First-principles data

1. gold(III) oxide chloride [#148]: r²SCAN shortest Au–O distance 2.00 Å, shortest Au–Cl distance 2.25 Å
2. jeremejevite Al$_6$(BO$_3$)$_5$F$_3$: r²SCAN shortest B–O distance 1.36 Å, shortest Al–F distance 1.81 Å
3. Mn$_2$VS$_4$ [#2]: r²SCAN shortest Mn–S distance 2.34 Å, shortest V–S distance 2.45 Å
4. Ca$_2$Zr$_7$O$_{16}$ [#148]: r²SCAN shortest Zr–O distance 2.03 Å, shortest Ca–O distance 2.43 Å